Computed values

A surface Co atom (bonded to 9 Co, and to Cl of the adsorbate; 0.1 Å above the adsorbate-free surface's top heavy atom; one of 9 alike) beside reacted PCl3 (split into P (on Co) and 3 × Cl (on Co)) on adsorbate-free Co (0001) facet (areal coverage of 1.19 per square nanometer) was studied in RPBE ΔSCF on r²SCAN+rVV10 geometries (remark: its lab check passed, but had no case like this; its calibration, in a metal, may not carry over; other products may be lower; about the mean of a spin-split line), where its core-level Co 2p3/2 binding energy (from the Fermi level, calibrated to one measured line) equals 778.10 eV.